First-principles data

We ran PBEsol+D3(BJ)-ATM on KTaF6 (space group Fm-3m) (remark: without LO-TO splitting) and found that its highest Γ-point phonon frequency is 689 1/cm.
When rhombohedral ordered Ga0.4Al0.6P0.4Sb0.6 (space group R3m) (P = 6 GPa) is calculated with DFT-r2SCAN (remark: without LO-TO splitting), the highest Γ-point phonon frequency is 409 1/cm.
When stibnite antimony trisulfide (space group Pnma) (uniaxial strain ε = +1% along [001]) is calculated with HSE06+D3 (remark: without LO-TO splitting), the highest Γ-point phonon frequency is 362 1/cm.
We ran PET-OMat-S (machine-learned potential) on rhombohedral Au4SrP2 (space group R-3m) (remark: without LO-TO splitting) and found that its highest Γ-point phonon frequency is 208 1/cm.
We ran rVV10 on RaGa2Br6 (space group R3) (remark: without LO-TO splitting) and found that its highest Γ-point phonon frequency is 284 1/cm.
We ran DFT-PBEsol on tetragonal gadolinium fluorosulfide (space group P4/nmm) (remark: without LO-TO splitting) and found that its highest Γ-point phonon frequency is 351 1/cm.
We ran DFT-PBEsol on rhombohedral Pd3Ca2Si (space group R-3m) (biaxially strained by -1% in the (11-20) plane) (remark: without LO-TO splitting) and found that its highest Γ-point phonon frequency is 300 1/cm.
We ran PET-OMat-S (machine-learned potential) on hexagonal TlY2RbSe4 (space group P-6m2) (remark: without LO-TO splitting) and found that its highest Γ-point phonon frequency is 219 1/cm.
When hexagonal Ru3Nb (space group P6_3/mmc) is calculated with DFT-r2SCAN (remark: without LO-TO splitting), the highest Γ-point phonon frequency is 223 1/cm.
When rhombohedral ordered Cd0.8Hg0.2Se (space group R3m) (P = 8 GPa) is calculated with DFT-r2SCAN (remark: without LO-TO splitting), the highest Γ-point phonon frequency is 228 1/cm.
We ran DFT-PBEsol on tetragonal Al2GaN3 (space group I4/mmm) (biaxially strained by -2.4% in the (001) plane) (remark: without LO-TO splitting) and found that its highest Γ-point phonon frequency is 695 1/cm.
When tetragonal PdCo3Fe2 (space group P4mm) is calculated with SevenNet-0 (machine-learned potential) (remark: doubtful: it relaxed to a cell whose proportions differ from the given one's by over 8%; without LO-TO splitting), the highest Γ-point phonon frequency is 241 1/cm.
When triclinic AlTlCu2S3Se (space group P1) is calculated with DFT-r2SCAN (remark: without LO-TO splitting), the highest Γ-point phonon frequency is 412 1/cm.
When tetragonal InSr2Ba (space group I4/mmm) is calculated with HISS (remark: without LO-TO splitting), the highest Γ-point phonon frequency is 104 1/cm.
When tetragonal CuNiRhTa (space group I-4m2) is calculated with DFT-PBEsol (remark: without LO-TO splitting), the highest Γ-point phonon frequency is 234 1/cm.
When hexagonal Zr2N2Se (space group P6_3/mmc) (under biaxial strain of +1% in the (0001) plane, other dimensions fixed) is calculated with PET-OMAD-S+D3(BJ) (machine-learned potential) (remark: without LO-TO splitting), the highest Γ-point phonon frequency is 635 1/cm.